Calculated properties

C2H6 adsorbed on Al-terminated Ni2Al3(10-11) by rev-vdW-DF2 -> adsorption zero-point energy difference, adsorbed minus free state 0 eV, adsorbate net charge from Bader charge analysis -0.06 e, ΔΦ_ads at an area of 1.21 nm² per adsorbate -0.13 eV, highest-frequency harmonic mode of the adsorbate 3011 cm^-1
a-InGaZnO4 at a low density of 4.75 g/cm³, O atom (bonded to 4 Zn; 3.68 Å from the defect) at an O vacancy holding two H (charge 0; as two H on metals; the missing O was bonded to 1 In and 3 Zn; nearest metals Zn at 1.8 Å, In at 1.9 Å, Zn at 2.0 Å, Zn at 3.2 Å and Zn at 3.2 Å) by HSE06 on r²SCAN geometries (remark: such values missed their lab check; a learned potential made the glass; includes a lasting rearrangement of the glass) -> ¹⁷O quadrupole coupling C_Q (eQV_zz/h) -2.61 MHz
amorphous oxide of Ga and Zn in the atomic ratio 5:1, Zn atom (bonded to 4 O; 3.05 Å from the defect) at an O vacancy with one H 2.9 Å away (charge -1; as H on metal; the missing O was bonded to 3 Ga; the metals nearest to the vacant site are Ga at 1.6 Å, Ga at 1.6 Å, Ga at 2.1 Å, Ga at 3.4 Å and Ga at 3.4 Å) by r²SCAN (remark: such values missed their lab check; a learned potential made the glass; metals trap two of the electrons) -> ⁶⁷Zn quadrupole coupling C_Q (eQV_zz/h) 16.7 MHz, asymmetry parameter of the nuclear quadrupole interaction 0.54
HfF4(100), reaction Hf* + 4 F* + en(g) → Hf vacancy + HfF4(en)(g) (en = ethylenediamine) at a top Hf atom (originally bonded to 6 F), in-plane supercell area: 1.52 nm2 by r²SCAN+rVV10 (remark: not checked against measurements) -> overall reaction energy, normalised to the number of atoms removed 1.62 eV
Hf(NMe2)4 adsorbed on hydroxylated MgO(111), with 13.1 bridging OH per nm², undissociated, 1.09 molecules/nm² by r²SCAN+rVV10 -> shortest interfacial Hf-O bond, adsorbate Hf to substrate O 2.37 Å, shortest H···N hydrogen-bond distance (surface O-H donor) 1.89 Å, largest adsorption-induced change in Hf-N bond length 0.071 Å
Mn substituted on the Al sublattice at the Al-terminated θ-CuAl2(001) ‖ O-terminated α-quartz SiO2(0001) coincidence interface, one solute atom per 1.08 nm², with SiO2 strained 3.5% and -0.4% to fit a 3:5 surface-cell match at 15° rotation by RPBE (remark: not checked against measurements; an idealized interface, with no sites tried inside the SiO2; the partner has distorted) -> energy of the solute at its most stable segregation site minus that on a substitutional site in bulk CuAl2 -0.12 eV
calcium fluoride in Fm-3m, No. 225, point defect Ge(i), most stable configuration on the diffusion path by HSE06 (remark: depends on the cell's size; not checked against measurements) -> Ω_rel for q = +2 with E_F at the valence-band maximum 23.9 Å3, relaxation volume (charge state +2, electron reservoir at the CBM) 48.3 Å3
α-gallium(III) oxide in R-3c, No. 167, point defect Be(Ga) by r²SCAN -> Bader charge of the Be atom in charge state +3 1.76 e, Bader charge of the Be atom in charge state +2 1.76 e, Bader charge of the Be atom in charge state +1 1.77 e, Bader charge of the Be atom in charge state -1 1.77 e
low-cristobalite SiO2(101) (single-silanol coverage: 4.9 nm⁻²), band of the Si-O stretch of OH bonded to Si (mixed with the bend of OH bonded to Si; motion of the slab's own bonds; 10 modes per cell) at the reacting site before the step O-H* + RuCpEt(CO)2 → O-Ru(C5H5)(CO)2* + C2H6, slab model with a cell area of 1.6 nm² by GGA-PBEsol (remark: not checked against measurements; rough, from few k-points) -> total in-plane IR intensity per cell (both components added) 1200 km/mol
loss of one F atom from adsorbed RhF6 to the Rh(111) surface, leaving RhF5* and F*, at a C2H5 precoverage of 5.0 per nm², periodic surface cell of 1.01 square nanometres by optB88-vdW//rev-vdW-DF2 (remark: the same calculation in rev-vdW-DF2 missed its lab check on clean surfaces' barriers; it binds differently on the clean surface) -> TS energy shift, covered minus clean surface, gas-referenced 0.28 eV
In-Ga-Zn oxide (amorphous, 2:3:1 metal atomic ratio), O atom (neighbours Ga at 1.80 Å (which has 4 O), In at 2.09 Å (5 O), In at 2.15 Å (5 O); 3.24 Å from the defect) at an O vacancy (charge +2; the missing O was bonded to 2 Ga and 1 Zn; nearest metals Ga at 1.7 Å, Ga at 2.3 Å, Zn at 2.5 Å, Ga at 3.4 Å and Zn at 3.7 Å), 1 eV broadening, energies calibrated against the measured ZnO peak by r²SCAN with half a core hole (remark: not checked against measurements; a learned potential made the glass; includes a lasting rearrangement of the glass) -> oxygen K-edge photoabsorption cross section at peak 1 of 4 0.95 Mb, O K-edge XANES peak height (absolute cross section, 2nd of 4 peaks) 0.99 Mb, O K-edge NEXAFS cross section at the 3rd of 4 maxima 0.80 Mb, maximum cross-section of the 4th of 4 peaks in the O K-edge absorption spectrum 0.54 Mb
the reaction Ru(chd)(CO)3(g) + 2 O2(g) → Ru(s) + C6H6(g) + 3 CO2(g) + H2O(g), chd: 1,3-cyclohexadiene by rev-vdW-DF2 (remark: this method missed its lab check, putting depositions too far uphill) -> reaction energy (electronic) -9.40 eV, thermodynamic driving force as ΔG of reaction at 200 °C, each gas at 1 bar -10.47 eV, thermodynamic driving force as ΔG of reaction at 300 °C, each gas at 1 bar -10.69 eV, thermodynamic driving force as ΔG of reaction at 400 °C, each gas at 1 bar -10.92 eV
gaseous NbMe3, name: trimethylniobium by binary-encounter-Bethe (BEB) theory on G0W0 levels//ωB97X-D3(BJ) (remark: not checked against measurements) -> maximum total electron ionization cross section σ_max 17.0 Å², electron kinetic energy at the ionisation cross-section peak (E_peak) 66 eV
reaction NiCl2(g) → NiCl2(s) by rev-vdW-DF2 (remark: this method missed its lab check, putting depositions too far uphill) -> reaction energy (electronic) -2.03 eV, thermodynamic driving force as ΔG of reaction at 200 °C, each gas at 1 bar -1.04 eV, thermodynamic driving force as ΔG of reaction at 300 °C, each gas at 1 bar -0.84 eV, thermodynamic driving force as ΔG of reaction at 400 °C, each gas at 1 bar -0.64 eV
HfF4(-111), reaction HfH4* → Hf vacancy + HfH4(g) at a top Hf atom (originally bonded to 6 F), 1.78 nm² cell by r²SCAN+rVV10 (remark: not checked against measurements) -> energy cost of releasing the etch product from the surface into the gas phase 4.04 eV
hydroxylated m-HfO2(-111) with terminal and bridging OH coverages of 2.3 and 2.3 nm⁻², Co atom (in C5H5Co; bonded to 5 C, and to 2 O of the surface) of the adsorbed product of the step O-H* + CoCp2 → O-Co(C5H5)* + CpH, at a coverage of 0.76/nm² by r²SCAN+rVV10 (remark: the product may have lower forms) -> shortest Co–C bond length 2.03 Å, longest Co–C bond length 2.11 Å, min. Co-O bond length (to surface) 1.83 Å, maximum Co–O bond distance to the substrate 1.93 Å, height above the topmost non-hydrogen atom of the adsorbate-free surface 0.5 Å
initially bare diamond(100), with symmetric dimers (2×1), then modified (added F: 4.0 per nm²), recoil ejection of F from the surface, 1.01 nm² slab at 0 K, outermost F with 1 bond to substrate C, launched at 5.59 eV along the outward normal, single run by r²SCAN molecular dynamics -> F_restoring on F at t = 7.6 fs 4.30 eV/Å, F_restoring on F at t = 17.61 fs 2.91 eV/Å, F_restoring on F at t = 31.84 fs 1.00 eV/Å, F_restoring on F at t = 50.04 fs 0.26 eV/Å
monoclinic (P21/c) HfO2 with Al on 12.5% of the cation sites and W on 6.25% of the cation sites, stress-free, one quasi-random Hf26Al4W2O64 cell by HSE06 on r²SCAN+rVV10 geometries (remark: not checked against measurements) -> highest occupied level relative to that of the polar Pca2_1 phase, aligned at the anions 0.09 eV, conduction band edge relative to that of the polar Pca21 phase, with levels aligned at the anions 0.26 eV
interstitial N in the subsurface of Ni/Si-terminated NiSi(010), lattice parameters b < a < c, adsorbed N at 5.2 atoms/nm² (3 per cell), the weakest-bound one placed in its lowest-energy site 2.15 to 4.3 Å deep, others left on the surface by rev-vdW-DF2 -> height of N relative to the top atomic plane of the clean surface -3.13 Å, r(N–nearest Si) 1.73 Å, r(N–nearest Ni) 1.94 Å, distance from N to its nearest N neighbor in the adlayer 4.69 Å, atoms-in-molecules (AIM) charge of nitrogen -1.84 e
ferroelectric Pca2_1 Hf0.5Zr0.5O2(001) film sandwiched between Nb(110) electrodes under short-circuit conditions, 8-cation-layer monodomain ordered-alloy film, abrupt interfaces, body-centered cubic niobium strained to match, cubic fluorite as the polarization reference by RPBE on r²SCAN+rVV10 geometries (remark: the same calculation in HSE06 missed its lab check) -> φ_Bn at the interface where P points from the film into the electrode 0.89 eV
Ta(CH3)2(NH2)Cl2* dissociation into Ta(CH3)2Cl2* + NH2* on the nitrogen-terminated (10-11) surface of ε-TaN by harmonic transition-state theory on optB88-vdW//rev-vdW-DF2 (remark: the same calculation in rev-vdW-DF2 missed its lab check on barriers) -> log10 of the reverse rate constant in s⁻¹ at 300 °C, per site at unit coverages 4.3
zinc-blende BP in F-43m, Bi on B's site, with the pure elements as reservoirs by r²SCAN with HSE06 band edges (remark: not converged with the cell's size; not checked against measurements) -> midgap formation energy 7.80 eV, stable charge state q at midgap E_F 1 e
Si(100)-(2×1), with one OH and one H on each dimer, and every OH on the same side of the row, C atom (in a molecule with no bond to the surface; bonded to 3 C) of intact adsorbed benzaldehyde, coverage 0.85 per nm² by HSE06 ΔSCF on r²SCAN+rVV10 geometries (remark: its lab check passed, but had no case like this; the surface is metastable, as it has a lower form; at best metastable, as a reacted form is lower; less sure, as electrons probably drifted into a level that the hole pulls down) -> C 1s binding energy (referenced to the vacuum level of the adsorbate-free surface, calibrated to one measured line) 290.27 eV
dimerized (100) surface of Si0.5Ge0.5 with (2×1) periodicity and one chlorine atom adsorbed on each dimer atom, C atom (in C6H16NSi; bonded to H, N and 2 C; one of 2 alike) of reacted SiH3(NiPr2) (split into C6H16ClNSi (with Cl from the slab, with no bond to the surface) and H (on Ge)), at a coverage of 0.82/nm² by HSE06 ΔSCF on r²SCAN+rVV10 geometries (remark: not checked against measurements; one random arrangement of the alloy; other products may be lower) -> core-level C 1s binding-energy shift (relative to C bonded to H, N and 2 C in gaseous SiH3(NiPr2)) -0.38 eV
polar orthorhombic (Pca21) HfO2 with Ti on 12.5% of the cation sites, epitaxially strained to the (001) plane of the polar phase at +2% biaxial strain, in its own lowest-energy orientation, single Hf28Ti4O64 SQS by r²SCAN+rVV10 -> effective number of nearest neighbors of Ti 5.6, mean bond length of titanium atoms 1.991 Å, effective number of nearest neighbors of Hf 6.5, mean bond length of hafnium atoms 2.128 Å, effective number of nearest neighbors of O 3.2, mean bond length of oxygen atoms 2.107 Å
an antiparallel bilayer of GaSe-type AlSe on ZrS2 in AbC AccA stacking, sites lettered from the bottom, anions in capitals, strained to a common lattice by optB86b-vdW (remark: not checked against measurements) -> absolute VBM position (referenced to the vacuum above) -6.009 eV, conduction band minimum relative to the top vacuum level -5.314 eV
Al(C2H5)3I* + Cu* → Al(C2H5)2I* + Cu(C2H5)* on η2-CuAl(001) (axes b < c < a) with mixed Al/Cu termination by rev-vdW-DF2 (remark: this method missed its lab check; the path's real top is probably higher; only an estimate, as no saddle converged) -> activation barrier from reactants adsorbed at infinite separation 0.73 eV
gallium(III) arsenide, nearest-neighbor Ga(As)–Si(As) pair, charge +1, spin 1, about Cs symmetry, nucleus: As with 4 Ga at 2.42 to 2.47 Å, 4.03 Å from the atom with the most spin, mean of 2 alike by r²SCAN on HSE06 geometries (remark: the ground state is unsure; the sign means little, as η is near 1) -> C_Q(⁷⁵As) -26.1 MHz
bilayer of H-MoSeTe (Se-Mo-Te from the bottom) on H-MoSeTe (Te-Mo-Se from the bottom) in AbA CbC stacking, stacking notation starts at the bottom, capitals mark anions by rev-vdW-DF2 (remark: not checked against measurements; sensitive to the choice of valence shells) -> energy measured from that of the AbA BaB registry 8.45 meV per unit cell, vertical distance between the nearest atomic planes of adjacent layers 3.086 Å
reaction cyclo[CH2CH2CH2CHCHCH]* → chd* + H* on Mo/Si-terminated tetragonal MoSi2(110), chd: 1,3-cyclohexadiene by rev-vdW-DF2 (remark: not checked against measurements) -> surface reaction energy ΔE, each adsorbate in its own cell -0.08 eV
ordered Hf0.5Zr0.5O2 in Pc, No. 7, point defect Mn(Hf), polar orthorhombic phase, Hf and Zr in alternate (001) planes, charge -1, spin 2, about C1 symmetry, nucleus: O with 2 Zr at 2.07 to 2.17 Å, 1 Hf at 2.15 Å and 1 Mn at 2.44 Å, 2.44 Å from the atom with the most spin by PBEsol on HSE06 geometries -> Fermi contact hyperfine coupling a_iso of ¹⁷O -7.05 MHz, anisotropic part b of the ¹⁷O hyperfine interaction (A∥ = a_iso + 2b) -1.87 MHz, e²qQ/h for ¹⁷O -1.52 MHz, local spin population from Voronoi analysis 0.048 electrons
alpha-Al2O3 in R-3c, C on O's site next to a vacancy of O, net spin 1 μB at charge +3 and 0 μB at charge +2 by r²SCAN (remark: it has rearranged away from the named sites; one charge is never the lowest (negative U); such values missed their lab check) -> emission FWHM at 0 K for electron capture in charge state +3 0.79 eV